{"compound": "P2WO8", "space_group": "C2/m", "system": "substitutional arsenic impurity at the phosphorus site (As(P)) (site 2 of 2), 1 out of 8", "method": "r2SCAN+rVV10", "lattice parameter along the a axis [Å]": 15.51, "unit-cell edge length b [Å]": 5.162, "cell parameter along the c axis [Å]": 6.934, "mean distance between the dopant and its 4 nearest neighbours [Å]": 1.664, "ΔV/V (per-atom volumes) [%]": 1.513}
{"compound": "Au3Sn2Bi2 intermetallic", "space_group": "C2/m", "system": "substitutional arsenic impurity at the bismuth site (As(Bi)), 25% As-doped", "method": "r2SCAN", "N(E) within ~0.4 eV of EF [states/eV per atom]": 0.400}
{"compound": "Pb8Se3TeS4", "space_group": "Pm", "method": "HSE06", "computed E_gap [eV]": 0.79}
{"compound": "MnBiS2Cl", "space_group": "Pnma", "system": "neutral vacant chlorine site (Va(Cl)), 40-atom supercell, referenced to the pure elements", "method": "MACE-MPA-0 (machine-learned potential)", "remark": "not the ground state", "energy of formation [eV]": 2.29}
{"compound": "Ag3Ga2AlSeS5", "space_group": "P1", "method": "r2SCAN", "atomic volume [A^3/atom]": 21.9}
{"compound": "ThCuAsO", "space_group": "P4/nmm", "system": "(100) surface, 7.9 Å film", "method": "r2SCAN", "average nearest-neighbor distance [Å]": 2.323, "film thickness (nucleus to nucleus) [Å]": 6.215, "smallest interatomic separation [Å]": 2.225}
{"compound": "cobalt pyrophosphate(0 1 0)", "space_group": "P21/c", "system": "slab thickness = 4.8 Å", "method": "HISS", "remark": "not the ground state", "largest local magnetic moment (spin contribution) [Bohr magnetons]": 2.702}
{"compound": "CrBO4", "space_group": "I-4", "system": "neutral native boron interstitial (B(i)), supercell of 30 atoms", "method": "PBEsol", "total spin magnetic moment of the cell [Bohr magnetons]": 8, "largest local magnetic moment (spin contribution) [Bohr magnetons]": 2.745}
{"compound": "AlHfNbO6 (aluminum hafnium niobium oxide)", "space_group": "P42nm", "system": "neutral vacant niobium site (Va(Nb)), 36-atom supercell, referenced to the pure elements", "method": "r2SCAN+rVV10", "energy of formation [eV]": 17.16}
{"compound": "Ti3Nb2C4 (titanium niobium carbide)", "space_group": "C2/m", "system": "substitutional nitrogen impurity at the carbon site (N(C)) (next to 1 Nb and 5 Ti), 1 out of 12", "method": "PBEsol+DMFT", "largest screened d-shell local moment in the paramagnetic phase [Bohr magnetons]": 0.093, "largest unscreened (instantaneous) d-shell local moment [Bohr magnetons]": 1.675}
{"compound": "SrMgAg2Zn2 intermetallic", "space_group": "P-3m1", "system": "(10-10) slab, slab thickness = 11.7 Å", "method": "PBEsol", "remark": "doubtful", "N(E) within ~0.2 eV of EF [states/eV per atom]": 0.442}
{"compound": "Mg2HgZnS4 (magnesium mercury zinc sulfide)", "space_group": "I-42m", "method": "r2SCAN", "hole effective mass mh* harmonically averaged over directions [m_e]": 0.502}
{"compound": "LiTiTe2 (lithium titanium telluride)", "space_group": "P-3m1", "system": "(10-10) slab, slab thickness = 10.1 Å", "method": "BEEF-vdW", "magnetic moment [μ_B/atom]": 0.25}
{"compound": "CdGa4O7 (cadmium gallium oxide)", "space_group": "C2/c", "system": "neutral native oxygen interstitial (O(i)), 24-atom supercell, referenced to the pure elements", "method": "SCAN+rVV10", "remark": "doubtful: it includes the strain energy of another functional's geometry", "energy of formation [eV]": 1.53}
{"compound": "Zr2N (zirconium nitride)", "space_group": "I41/amd", "system": "substitutional oxygen impurity at the nitrogen site (O(N)), 1 out of 10", "method": "SevenNet-0 (machine-learned potential)", "substitution energy [eV]": -1.23}
{"compound": "D022 vanadium trialuminide", "method": "OFR2", "remark": "doubtful: the average over energy may be far from the value at the Fermi level itself, and can even change the other way", "N(E) within ~0.4 eV of EF [states/eV per atom]": 0.269}